Relaxed structures from a DFT study of an O vacancy near the interface of amorphous SiO2 on monolayer MoS2

They can include metastable forms and reference structures, such as a clean host or a free molecule. Learned potentials proposed many of the starting structures, and made any amorphous part.

A periodic cell (H8Mo16O85S32Si41, charge +2), relaxed in r2SCAN+rVV10:
182
Lattice="12.6898 0 0 0 10.9897 0 0 0 22.2049" pbc="T T T"
S 0.756 0.028 1.389
S 3.929 0.035 1.373
S 7.11 0.032 1.379
S 10.285 0.025 1.389
S 2.342 2.788 1.381
S 5.526 2.784 1.379
S 8.701 2.776 1.385
S 11.869 2.779 1.386
S 0.764 5.531 1.393
S 3.934 5.523 1.391
S 7.108 5.518 1.397
S 10.295 5.521 1.4
S 2.356 8.27 1.419
S 5.525 8.27 1.385
S 8.705 8.277 1.389
S 11.859 8.268 1.405
Mo 0.765 1.861 2.942
Mo 3.936 1.87 2.926
Mo 7.11 1.862 2.938
Mo 10.284 1.861 2.943
Mo 2.351 4.611 2.95
Mo 5.52 4.608 2.946
Mo 8.703 4.604 2.946
Mo 11.873 4.608 2.949
Mo 3.942 7.348 2.948
Mo 7.121 7.356 2.938
Mo 2.349 10.116 2.945
Mo 5.519 10.114 2.931
Mo 8.69 10.102 2.941
Mo 0.759 7.355 2.958
Mo 10.28 7.354 2.954
Mo 11.868 10.102 2.954
S 0.766 0.036 4.508
S 7.101 0.032 4.497
S 10.268 0.024 4.491
S 3.934 0.056 4.48
S 2.354 2.775 4.497
S 5.52 2.774 4.494
S 8.696 2.772 4.501
S 11.873 2.779 4.495
S 0.764 5.523 4.514
S 3.938 5.521 4.507
S 7.113 5.523 4.498
S 10.282 5.517 4.505
S 2.354 8.279 4.505
S 5.535 8.272 4.475
S 8.692 8.272 4.503
S 11.864 8.27 4.517
H 4.865 9.027 6.408
H 10.354 0.9 6.983
H 11.48 6.574 7.021
O 4.399 9.542 7.083
O 11.245 1.184 7.207
O 10.814 3.814 7.738
O 10.806 6.524 7.708
H 9.778 8.161 7.701
O 9.202 8.935 7.805
Si 11.586 2.447 8.129
O 0.526 2.636 8.1
O 6.725 9.596 8.387
Si 5.183 10.027 8.384
O 5.053 0.635 8.615
Si 10.687 5.177 8.61
Si 8.079 8.927 8.95
O 2.941 2.13 9.142
O 9.236 5.251 9.309
Si 1.375 2.264 9.428
O 7.722 7.437 9.47
O 4.365 9.385 9.649
Si 4.373 1.616 9.674
O 11.249 2.123 9.715
O 6.585 5.088 9.652
O 11.888 5.104 9.702
O 0.787 0.841 10.038
O 5.376 2.82 9.986
Si 7.925 5.933 9.965
O 3.988 4.99 10.231
O 8.543 9.804 10.233
O 1.619 5.942 10.311
Si 5.44 4.342 10.494
Si 11.946 0.97 10.607
O 1.088 3.399 10.576
O 11.062 10.605 10.62
Si 0.446 4.881 10.676
O 4.134 0.832 11.102
Si 3.026 5.929 11.087
O 3.629 7.413 11.14
Si 4.138 8.89 11.113
O 9.103 1.249 11.169
Si 9.516 10.656 11.156
O 8.088 5.855 11.582
O 10.569 6.398 11.795
O 2.735 9.716 11.859
O 0.259 7.926 12.036
O 5.608 4.492 12.111
O 5.38 9.183 12.091
O 12.145 1.382 12.193
O 9.553 3.728 12.178
O 0.069 5.266 12.228
O 7.157 2.512 12.329
Si 3.354 0.323 12.38
Si 8.768 2.308 12.35
Si 9.408 5.361 12.353
Si 11.986 6.665 12.551
O 2.859 5.573 12.674
Si 1.368 8.88 12.729
O 9.418 10.119 12.695
O 2.108 1.233 12.775
Si 0.582 0.839 13.183
Si 6.225 3.49 13.207
O 0.62 10.188 13.286
Si 5.635 9.925 13.531
O 7.029 10.705 13.635
O 4.345 10.952 13.595
O 9.05 1.5 13.747
O 2.233 7.981 13.734
O 9.365 5.641 13.932
Si 8.64 10.915 13.888
O 5.013 2.75 14.022
Si 2.748 6.449 14.027
O 11.634 6.955 14.113
O 7.152 4.165 14.355
O 0.317 1.419 14.677
O 4.2 6.565 14.746
O 5.547 8.845 14.709
Si 10.252 6.566 14.909
O 1.688 5.778 15.057
O 9.324 7.821 15.321
O 9.078 10.398 15.34
Si 4.521 2.957 15.554
O 3.072 3.653 15.58
Si 4.864 7.73 15.66
O 2.15 10.799 15.741
Si 0.787 0.654 15.995
Si 7.211 3.93 15.963
Si 2.022 4.712 16.213
O 10.607 5.685 16.213
O 4.287 1.494 16.261
Si 9.095 9.094 16.295
O 7.971 2.546 16.383
O 5.636 3.776 16.393
O 3.694 8.46 16.523
O 0.698 3.879 16.735
O 8.025 5.127 16.69
O 5.971 7.162 16.699
O 12.247 0.094 16.803
Si 3.116 0.592 16.822
O 7.683 9.072 17.104
O 1.709 1.588 17.194
Si 9.546 5.16 17.317
O 10.348 9.099 17.31
O 2.684 5.392 17.523
O 9.921 1.105 17.598
Si 8.913 2.368 17.699
O 9.902 3.659 17.784
Si 6.617 8.111 17.879
Si 0.839 2.873 18
O 3.522 10.645 18.024
Si 11.398 0.717 18.072
Si 3.758 9.011 18.052
O 12.246 2.06 18.499
O 9.645 6.151 18.556
O 5.294 8.819 18.551
O 12.462 8.233 18.652
Si 11.037 9.007 18.781
O 7.901 2.245 18.949
O 2.535 8.377 18.869
O 1.686 3.595 19.144
Si 2.327 5.133 19.103
O 7.428 7.415 19.077
O 11.355 10.566 19.2
Si 1.112 7.854 19.505
O 1.241 6.229 19.553
Si 8.924 7.092 19.65
H 8.229 2.113 19.842
O 9.942 8.363 19.784
O 3.614 5.241 20.048
H 4.241 4.523 20.154
O 0.865 8.545 20.927
O 8.799 6.344 21.056
H 7.944 6.17 21.466
H 1.516 8.457 21.641

A periodic cell (H8Mo16O85S32Si41, charge +2), relaxed in r2SCAN+rVV10:
182
Lattice="12.6898 0 0 0 10.9897 0 0 0 22.2049" pbc="T T T"
S 0.68 0.143 1.312
S 3.855 0.145 1.302
S 7.028 0.149 1.308
S 10.206 0.144 1.315
S 2.268 2.896 1.31
S 5.448 2.897 1.314
S 8.62 2.894 1.319
S 11.792 2.892 1.317
S 0.686 5.633 1.32
S 3.86 5.63 1.32
S 7.026 5.621 1.33
S 10.217 5.623 1.336
S 2.273 8.381 1.324
S 5.449 8.377 1.313
S 8.621 8.388 1.336
S 11.787 8.38 1.318
Mo 0.688 1.972 2.87
Mo 3.858 1.977 2.859
Mo 7.031 1.974 2.872
Mo 10.207 1.975 2.873
Mo 2.274 4.721 2.877
Mo 5.444 4.719 2.883
Mo 8.62 4.718 2.885
Mo 11.797 4.718 2.882
Mo 0.683 7.466 2.874
Mo 3.859 7.461 2.868
Mo 7.036 7.457 2.874
Mo 10.211 7.463 2.88
Mo 2.272 10.222 2.866
Mo 5.442 10.222 2.86
Mo 8.611 10.222 2.867
Mo 11.791 10.213 2.875
S 0.689 0.142 4.43
S 7.024 0.141 4.427
S 10.193 0.136 4.417
S 3.855 0.157 4.411
S 2.275 2.885 4.426
S 5.44 2.883 4.429
S 8.618 2.882 4.434
S 11.797 2.888 4.428
S 0.689 5.638 4.439
S 3.856 5.638 4.435
S 7.032 5.634 4.441
S 10.209 5.633 4.44
S 2.272 8.388 4.422
S 5.45 8.38 4.404
S 8.617 8.385 4.423
S 11.792 8.382 4.436
H 4.682 9.021 6.356
H 10.359 1.097 6.787
O 4.203 9.51 7.04
H 11.377 6.553 7.082
O 11.226 1.231 7.177
H 9.497 7.854 7.7
O 8.779 8.51 7.699
O 10.769 3.816 7.825
O 10.726 6.503 7.79
O 0.52 2.65 8.117
Si 11.58 2.453 8.15
Si 4.941 9.857 8.411
O 6.419 9.256 8.507
O 4.973 0.465 8.688
Si 10.657 5.168 8.714
Si 7.856 8.715 8.989
O 2.942 2.093 9.169
Si 1.369 2.227 9.433
O 9.24 5.248 9.483
O 3.987 9.225 9.598
Si 4.329 1.49 9.73
O 11.271 2.067 9.725
O 11.917 5.115 9.739
O 7.62 7.343 9.822
O 6.631 4.9 9.887
O 0.794 0.773 9.974
O 8.474 9.81 10.012
O 5.371 2.648 10.097
Si 7.913 5.823 10.216
O 4.019 4.842 10.347
O 1.683 5.883 10.357
O 11.012 10.517 10.437
Si 11.95 0.842 10.537
O 1.074 3.343 10.604
Si 5.442 4.152 10.664
Si 0.477 4.845 10.701
Si 9.467 10.586 10.976
O 4.038 0.679 11.126
O 9.068 1.182 11.065
Si 4.049 8.775 11.102
Si 3.062 5.803 11.183
O 3.746 7.253 11.329
O 8.109 5.686 11.831
O 10.556 6.335 11.886
O 5.382 9.257 11.867
O 0.217 7.931 12.044
O 2.693 9.544 11.996
O 12.137 1.12 12.143
O 9.651 3.595 12.164
O 0.09 5.244 12.245
Si 8.818 2.202 12.298
O 5.528 4.274 12.295
Si 3.337 0.172 12.444
O 7.214 2.444 12.384
Si 9.5 5.202 12.479
O 9.378 9.992 12.497
Si 12 6.636 12.567
O 2.798 5.387 12.741
O 2.102 1.098 12.814
Si 1.32 8.773 12.882
Si 0.567 0.743 13.214
Si 6.306 3.348 13.363
Si 5.67 9.796 13.393
O 0.659 10.108 13.513
O 7.06 10.566 13.586
O 4.376 10.804 13.621
O 9.13 1.348 13.652
Si 8.684 10.775 13.746
O 2.051 7.726 13.862
O 9.659 5.345 14.078
Si 2.626 6.202 14.121
O 11.744 6.924 14.148
O 5.225 2.557 14.314
O 5.583 8.514 14.349
O 7.293 4.09 14.421
O 0.264 1.678 14.501
O 4.07 6.37 14.841
Si 10.398 6.481 14.961
O 1.612 5.363 15.117
O 9.345 7.681 15.192
O 9.209 10.278 15.171
Si 4.904 7.601 15.495
Si 4.764 2.869 15.844
O 3.297 3.561 15.808
Si 0.679 1.515 16.022
Si 7.411 3.9 16.035
Si 9.188 8.992 16.135
O 2.096 0.771 16.173
Si 2.045 4.392 16.326
O 3.861 8.538 16.309
O 10.82 5.838 16.383
O 8.127 2.49 16.475
O 5.858 3.833 16.543
O 6.056 7.064 16.503
O 8.29 5.083 16.703
O 12.204 0.748 16.784
O 4.54 1.549 16.756
O 0.919 3.078 16.839
O 7.77 9.013 16.926
O 10.498 9.012 17.083
Si 3.204 0.895 17.378
Si 9.787 5.084 17.378
O 10.246 3.549 17.584
O 2.271 5.208 17.671
Si 6.731 8.001 17.678
Si 9.071 2.427 17.804
Si 3.894 8.945 17.883
O 9.913 1.072 18.041
O 3.567 10.511 18.063
Si 11.477 0.761 18.246
O 5.426 8.695 18.387
O 2.439 1.812 18.511
O 12.614 8.104 18.458
Si 11.188 8.88 18.549
O 2.687 8.162 18.6
Si 1.058 2.628 18.652
O 9.769 5.789 18.805
O 7.611 7.254 18.784
O 12.395 1.877 19.021
O 8.083 2.763 19.035
O 11.58 10.377 19.037
Si 2.167 5.207 19.32
Si 1.265 7.987 19.387
O 10.062 8.256 19.525
O 1.228 3.893 19.573
Si 9.02 7.001 19.565
H 4.251 4.45 19.849
H 8.409 2.8 19.939
O 1.349 6.447 19.891
O 3.614 5.151 19.998
O 1.091 9.053 20.574
O 8.707 6.533 21.056
H 1.618 8.957 21.38
H 8.579 7.215 21.731

A periodic cell (H8Mo16O85S32Si41), relaxed in r2SCAN+rVV10:
182
Lattice="12.6898 0 0 0 10.9897 0 0 0 22.2049" pbc="T T T"
S 0.802 0.079 1.54
S 3.973 0.083 1.536
S 7.146 0.081 1.536
S 10.323 0.075 1.535
S 2.39 2.834 1.535
S 5.565 2.828 1.536
S 8.739 2.823 1.534
S 11.91 2.829 1.53
S 0.809 5.583 1.538
S 3.976 5.573 1.54
S 7.148 5.565 1.541
S 10.328 5.574 1.538
S 5.563 8.323 1.537
S 8.741 8.332 1.537
S 11.901 8.32 1.547
S 2.398 8.324 1.567
Mo 0.807 1.914 3.09
Mo 3.978 1.916 3.089
Mo 7.152 1.912 3.093
Mo 10.324 1.909 3.091
Mo 2.392 4.661 3.099
Mo 5.561 4.656 3.096
Mo 8.742 4.653 3.091
Mo 11.911 4.664 3.088
Mo 0.8 7.406 3.103
Mo 3.983 7.399 3.099
Mo 7.158 7.405 3.084
Mo 10.318 7.405 3.097
Mo 2.391 10.165 3.103
Mo 5.561 10.159 3.094
Mo 8.731 10.152 3.093
Mo 11.907 10.153 3.099
S 3.977 0.095 4.649
S 10.31 0.074 4.639
S 11.914 2.839 4.629
S 7.155 5.573 4.646
S 10.321 5.57 4.647
S 5.576 8.316 4.636
S 8.729 8.319 4.649
S 0.801 0.088 4.658
S 7.146 0.083 4.652
S 2.392 2.827 4.651
S 5.564 2.825 4.652
S 8.742 2.823 4.652
S 0.8 5.574 4.658
S 3.979 5.57 4.657
S 2.394 8.326 4.657
S 11.902 8.321 4.66
H 4.814 8.757 6.894
O 11.255 1.403 7.136
H 11.849 6.752 7.289
O 4.572 9.546 7.388
H 10.777 0.648 7.494
O 10.985 4.014 7.696
H 10.211 8.334 7.684
O 9.663 9.137 7.702
O 11.046 6.691 7.818
O 0.664 2.846 7.974
O 7.175 9.876 7.97
Si 11.728 2.628 8.072
Si 5.643 10.143 8.438
O 5.269 0.717 8.614
Si 10.825 5.308 8.665
Si 8.402 9.107 8.71
O 3.114 2.244 8.924
O 9.315 5.35 9.227
O 7.995 7.603 9.15
Si 1.562 2.431 9.273
Si 4.587 1.868 9.505
O 5.547 3.157 9.472
O 6.592 5.466 9.524
O 11.393 2.289 9.641
O 0.943 0.997 9.795
O 11.952 5.182 9.819
Si 8.025 6.147 9.818
O 5.553 9.422 9.88
O 8.748 9.887 10.078
Si 5.531 4.534 10.31
O 4.027 5.115 10.274
O 1.289 3.546 10.443
O 1.634 6.135 10.399
O 11.224 10.776 10.404
Si 12.149 1.114 10.47
O 3.753 7.655 10.579
Si 0.562 4.969 10.748
Si 3.131 6.243 10.994
Si 4.536 8.965 11.029
Si 9.719 10.719 11.023
O 9.155 1.255 11.129
O 4.473 1.496 11.075
O 3.434 10.119 11.301
O 8.139 6.064 11.433
O 5.861 4.387 11.899
O 12.428 1.508 12.021
Si 3.755 0.497 12.115
O 10.568 6.076 12.08
O 9.233 3.665 12.179
O 0.206 5.16 12.337
O 7.035 2.18 12.401
Si 8.657 2.156 12.378
Si 9.184 5.289 12.384
O 5.434 8.72 12.364
O 0.758 10.113 12.526
O 9.729 10.077 12.518
O 2.384 1.191 12.611
O 3.091 6.074 12.611
Si 0.862 0.717 12.878
Si 11.876 6.238 13.021
O 12.454 7.751 13.023
Si 6.082 3.301 13.07
O 4.76 0.061 13.315
Si 5.774 9.8 13.532
O 7.292 10.324 13.485
Si 0.694 8.929 13.647
O 9.084 1.307 13.72
O 4.691 2.726 13.677
O 2.193 8.278 13.824
Si 8.848 10.673 13.758
O 8.859 5.513 13.938
Si 2.761 6.767 14.032
O 0.517 0.898 14.441
O 6.86 3.896 14.371
O 11.37 5.986 14.547
O 1.605 5.972 14.874
O 4.151 6.797 14.881
O 5.541 9.081 14.95
O 2.818 3.769 15.131
Si 9.846 5.976 15.122
O 9.337 9.99 15.123
Si 4.062 2.771 15.176
Si 0.366 10.57 15.411
O 9.183 7.385 15.562
O 3.582 1.31 15.664
Si 4.836 7.916 15.82
Si 1.809 4.741 15.916
Si 6.738 3.592 15.96
O 5.16 3.344 16.235
Si 9.191 8.842 16.248
O 0.506 3.857 16.35
O 9.882 4.927 16.346
O 11.804 10.936 16.349
O 7.563 2.241 16.354
O 1.683 10.565 16.362
O 3.675 8.597 16.717
Si 2.689 0.731 16.881
O 7.34 4.784 16.888
O 5.961 7.343 16.855
O 7.834 9.149 17.106
O 10.5 8.78 17.179
O 9.638 0.964 17.345
O 2.448 5.317 17.296
O 1.889 1.948 17.577
Si 8.834 4.757 17.569
Si 11.185 0.66 17.659
Si 8.396 1.915 17.72
Si 0.597 2.933 17.706
Si 6.673 8.346 17.936
O 11.973 2.043 17.978
O 3.64 10.988 17.962
Si 3.848 9.386 18.123
O 8.987 3.322 18.295
O 5.435 9.237 18.544
O 9.153 5.935 18.601
O 12.671 8.4 18.636
Si 11.152 8.974 18.647
H 6.858 0.554 18.652
O 7.447 1.283 18.863
O 0.911 3.954 18.928
Si 2.069 5.113 18.877
O 11.249 10.587 18.897
O 2.707 8.798 19.104
O 7.431 7.716 19.211
H 3.839 3.899 19.511
O 1.528 6.484 19.504
Si 1.301 8.082 19.543
O 10.123 8.199 19.644
O 3.375 4.707 19.74
Si 8.889 7.132 19.656
O 0.891 8.61 21.009
O 8.817 6.596 21.171
H 8.044 6.099 21.457
H 1.552 8.58 21.713

A periodic cell (H8Mo16O85S32Si41), relaxed in r2SCAN+rVV10:
182
Lattice="12.6898 0 0 0 10.9897 0 0 0 22.2049" pbc="T T T"
S 2.308 2.73 1.496
S 5.487 2.724 1.493
S 8.662 2.719 1.497
S 11.83 2.724 1.498
S 0.726 5.475 1.503
S 3.896 5.469 1.499
S 7.077 5.467 1.495
S 10.25 5.468 1.503
S 2.317 8.214 1.527
S 5.486 8.217 1.499
S 8.663 8.226 1.504
S 11.824 8.214 1.507
S 0.721 10.969 1.506
S 3.892 10.967 1.494
S 7.069 10.966 1.496
S 10.243 10.961 1.498
Mo 3.898 1.813 3.046
Mo 7.08 7.3 3.049
Mo 0.728 1.81 3.057
Mo 7.072 1.807 3.053
Mo 10.245 1.803 3.056
Mo 8.662 4.548 3.054
Mo 2.313 4.556 3.06
Mo 5.485 4.553 3.051
Mo 11.831 4.555 3.057
Mo 0.721 7.301 3.066
Mo 3.904 7.295 3.06
Mo 10.24 7.3 3.062
Mo 8.653 10.048 3.056
Mo 11.827 10.048 3.061
Mo 2.311 10.059 3.062
Mo 5.481 10.056 3.052
S 2.316 2.723 4.613
S 5.485 2.723 4.608
S 8.66 2.718 4.614
S 11.832 2.727 4.602
S 0.723 5.468 4.622
S 3.903 5.465 4.616
S 7.075 5.467 4.607
S 10.239 5.464 4.613
S 2.316 8.221 4.618
S 5.494 8.213 4.596
S 8.652 8.216 4.616
S 11.824 8.217 4.622
S 0.723 10.971 4.621
S 3.896 10.983 4.604
S 7.065 10.968 4.613
S 10.232 10.958 4.604
H 4.873 8.888 6.752
O 11.089 1.246 7.194
H 11.875 6.582 7.2
O 4.66 9.636 7.322
H 10.868 0.374 7.54
O 11.009 3.829 7.691
O 11.077 6.525 7.738
H 10.286 8.302 7.662
O 9.765 9.118 7.735
O 0.653 2.558 7.932
O 7.25 9.822 8.004
Si 11.709 2.428 8.095
Si 5.711 10.028 8.48
Si 10.886 5.158 8.618
Si 8.474 9.019 8.71
O 3.137 2.016 8.834
O 5.359 0.551 8.915
O 8.08 7.48 9.015
Si 1.589 2.203 9.219
O 9.392 5.227 9.223
O 6.682 5.322 9.446
O 5.528 3.054 9.485
Si 4.564 1.772 9.585
O 11.459 2.149 9.694
O 12.07 5.043 9.713
Si 8.092 6.053 9.745
O 5.573 9.071 9.778
O 0.978 0.814 9.858
O 8.777 9.715 10.135
O 4.116 5.1 10.228
Si 5.592 4.46 10.269
O 1.382 3.366 10.351
O 1.699 5.965 10.447
Si 12.193 0.964 10.537
O 11.216 10.669 10.457
Si 0.635 4.766 10.684
O 3.682 7.593 10.771
Si 4.594 8.87 11.029
O 9.079 1.161 11.097
Si 3.183 6.105 11.064
Si 9.698 10.636 11.053
O 4.265 1.604 11.175
O 3.581 10.123 11.185
O 8.159 6.074 11.366
O 5.917 4.362 11.862
O 10.608 5.869 11.919
Si 3.706 0.435 12.138
O 12.399 1.367 12.096
O 9.107 3.629 12.108
Si 8.58 2.112 12.318
O 0.209 4.847 12.261
Si 9.173 5.248 12.312
O 6.952 2.103 12.389
Si 1.014 8.72 12.378
O 5.511 8.741 12.361
O 12.632 7.48 12.51
O 9.726 10.062 12.57
O 2.273 0.875 12.718
O 3.16 5.848 12.675
Si 11.945 6.059 12.809
Si 6.077 3.293 13.058
Si 0.758 0.924 13.228
O 4.743 0.059 13.325
O 2.248 8.21 13.403
Si 5.803 9.832 13.53
O 7.303 10.39 13.481
O 9.082 1.356 13.681
O 4.665 2.856 13.735
Si 8.855 10.728 13.775
O 8.934 5.577 13.868
Si 2.773 6.777 13.961
O 0.266 10.541 14.08
O 6.949 3.883 14.302
O 11.47 6.046 14.362
O 0.64 1.817 14.607
O 1.603 6.123 14.898
O 4.113 6.932 14.882
Si 9.975 6.085 14.993
O 5.612 9.122 14.955
O 9.32 10.155 15.188
Si 4.106 2.983 15.259
O 2.894 4.012 15.317
O 9.385 7.527 15.432
Si 0.293 0.446 15.473
O 3.61 1.54 15.784
Si 4.805 8.035 15.832
Si 6.846 3.751 15.912
Si 1.831 4.984 16.033
O 5.275 3.54 16.243
Si 9.279 8.927 16.226
O 11.638 0.539 16.317
O 10.016 5.084 16.264
O 7.675 2.454 16.45
O 1.512 0.044 16.451
O 0.546 4.103 16.524
O 7.452 5.035 16.703
O 3.663 8.834 16.663
O 5.875 7.444 16.923
Si 2.685 1.023 17.002
O 10.608 8.997 17.133
O 7.905 9.101 17.09
Si 8.913 5.056 17.448
O 2.423 5.653 17.4
Si 11.192 0.986 17.815
O 9.613 1.244 17.757
O 1.987 2.264 17.766
Si 8.391 2.272 17.905
Si 0.663 3.214 17.897
Si 6.668 8.455 17.943
O 3.6 0.175 18.015
Si 3.864 9.568 18.097
O 12.045 2.315 18.198
O 9 3.717 18.349
O 9.193 6.35 18.346
O 5.461 9.435 18.484
Si 11.221 9.167 18.618
O 0.014 8.513 18.667
H 6.804 1.025 18.907
O 11.423 10.768 18.872
O 7.338 1.812 19.04
Si 2.137 5.398 18.997
O 0.981 4.242 19.103
O 2.753 8.946 19.085
O 7.39 7.892 19.282
H 4.007 4.244 19.418
Si 8.915 7.366 19.578
Si 1.339 8.306 19.597
O 10.108 8.481 19.601
O 1.594 6.719 19.727
O 3.502 4.984 19.76
O 8.959 6.643 21.015
O 0.926 8.992 20.997
H 8.19 6.145 21.307
H 1.562 8.95 21.721

A periodic cell (H8Mo16O85S32Si41, charge +1, net moment 1 μB), relaxed in r2SCAN+rVV10:
182
Lattice="12.6898 0 0 0 10.9897 0 0 0 22.2049" pbc="T T T"
S 0.848 0.128 1.58
S 4.011 0.134 1.582
S 7.178 0.132 1.575
S 10.361 0.123 1.567
S 2.431 2.885 1.577
S 5.6 2.879 1.58
S 8.773 2.872 1.572
S 11.951 2.877 1.566
S 0.85 5.633 1.575
S 4.015 5.627 1.584
S 7.18 5.612 1.581
S 10.362 5.622 1.571
S 2.441 8.377 1.61
S 5.596 8.375 1.575
S 8.775 8.376 1.567
S 11.945 8.369 1.58
Mo 0.845 1.964 3.126
Mo 4.014 1.967 3.132
Mo 7.188 1.962 3.13
Mo 10.362 1.957 3.121
Mo 2.429 4.712 3.136
Mo 5.598 4.705 3.137
Mo 8.778 4.702 3.124
Mo 11.948 4.714 3.119
Mo 0.838 7.457 3.136
Mo 4.024 7.454 3.142
Mo 7.191 7.456 3.114
Mo 10.354 7.453 3.122
Mo 2.43 10.215 3.146
Mo 5.597 10.207 3.134
Mo 8.767 10.199 3.119
Mo 11.946 10.202 3.127
S 0.835 0.139 4.689
S 4.018 0.143 4.689
S 7.188 0.13 4.681
S 10.348 0.12 4.659
S 2.428 2.879 4.687
S 5.604 2.875 4.689
S 8.782 2.873 4.68
S 11.948 2.889 4.654
S 0.837 5.624 4.687
S 4.017 5.622 4.695
S 7.194 5.625 4.677
S 10.359 5.622 4.674
S 2.43 8.375 4.693
S 5.619 8.369 4.676
S 8.766 8.367 4.668
S 11.937 8.371 4.684
O 11.221 1.465 7.117
H 4.478 8.565 7.346
O 4.512 9.523 7.404
H 10.785 0.703 7.513
O 9.599 9.092 7.636
O 10.992 4.063 7.69
H 10.168 8.302 7.674
H 12.037 7.003 7.841
O 11.111 6.746 7.892
O 7.13 9.857 7.934
O 0.661 2.87 7.965
Si 11.724 2.672 8.075
Si 5.61 10.138 8.435
O 5.252 0.719 8.558
Si 10.832 5.337 8.693
Si 8.363 9.1 8.683
O 3.106 2.244 8.896
O 9.304 5.37 9.194
O 7.961 7.607 9.158
Si 1.557 2.436 9.265
Si 4.578 1.861 9.48
O 5.541 3.148 9.452
O 6.588 5.454 9.517
O 11.387 2.307 9.631
O 0.926 1.001 9.764
O 11.956 5.178 9.838
Si 8.015 6.147 9.82
O 5.542 9.427 9.878
O 8.741 9.912 10.018
Si 5.527 4.52 10.304
O 4.024 5.104 10.259
O 1.292 3.54 10.443
O 1.636 6.129 10.391
O 11.21 10.787 10.369
Si 12.139 1.12 10.456
O 3.762 7.644 10.545
Si 0.57 4.963 10.766
O 4.466 1.466 11.04
Si 3.137 6.237 10.984
Si 4.527 8.955 11.031
Si 9.703 10.725 10.992
O 9.144 1.26 11.107
O 3.417 10.101 11.295
O 8.146 6.052 11.429
O 5.856 4.375 11.889
O 12.422 1.505 12.005
Si 3.745 0.485 12.099
O 10.573 6.061 12.084
O 9.232 3.657 12.176
O 0.216 5.156 12.35
Si 8.653 2.149 12.371
O 7.031 2.174 12.4
Si 9.187 5.278 12.39
O 5.426 8.709 12.359
O 0.746 10.11 12.513
O 9.706 10.064 12.476
O 2.376 1.187 12.585
O 3.1 6.08 12.598
Si 0.856 0.712 12.866
Si 11.877 6.232 13.032
O 12.449 7.747 13.021
Si 6.08 3.296 13.069
O 4.755 0.058 13.294
Si 5.765 9.796 13.526
O 7.286 10.312 13.479
Si 0.69 8.928 13.639
O 9.088 1.289 13.701
O 4.687 2.72 13.669
Si 8.846 10.656 13.735
O 2.191 8.279 13.81
O 8.863 5.502 13.944
Si 2.76 6.769 14.022
O 0.515 0.897 14.428
O 6.854 3.899 14.366
O 11.371 5.981 14.556
O 1.6 5.971 14.855
O 4.145 6.795 14.875
O 5.521 9.087 14.946
O 2.812 3.766 15.119
Si 9.846 5.968 15.13
O 9.35 9.971 15.095
Si 4.058 2.77 15.168
Si 0.364 10.57 15.402
O 9.179 7.374 15.569
O 3.581 1.308 15.657
Si 4.827 7.915 15.816
Si 1.802 4.74 15.898
Si 6.732 3.594 15.956
O 5.152 3.348 16.229
Si 9.192 8.84 16.235
O 7.554 2.241 16.346
O 0.5 3.859 16.338
O 11.804 10.935 16.343
O 9.881 4.926 16.361
O 1.681 10.563 16.353
O 3.665 8.586 16.721
O 5.96 7.348 16.846
Si 2.684 0.731 16.872
O 7.335 4.782 16.891
O 7.834 9.158 17.088
O 10.497 8.779 17.177
O 9.633 0.961 17.331
O 2.441 5.323 17.277
Si 11.181 0.664 17.647
O 1.882 1.949 17.567
Si 8.828 4.748 17.576
Si 8.387 1.907 17.708
Si 0.592 2.934 17.693
Si 6.674 8.356 17.918
O 11.967 2.047 17.97
O 3.632 10.987 17.959
Si 3.846 9.387 18.117
O 8.974 3.31 18.299
O 5.435 9.242 18.535
H 6.829 0.556 18.612
O 9.143 5.912 18.631
Si 11.147 8.981 18.642
O 12.664 8.403 18.662
O 7.439 1.261 18.848
O 0.908 3.958 18.916
Si 2.067 5.115 18.856
O 11.244 10.593 18.891
O 2.711 8.801 19.113
O 7.434 7.726 19.195
H 3.915 3.981 19.375
O 1.524 6.48 19.503
Si 1.307 8.078 19.541
Si 8.886 7.141 19.648
O 10.12 8.205 19.648
O 3.381 4.706 19.71
O 0.931 8.589 21.034
O 8.79 6.63 21.182
H 8.063 6.035 21.384
H 1.666 8.678 21.649
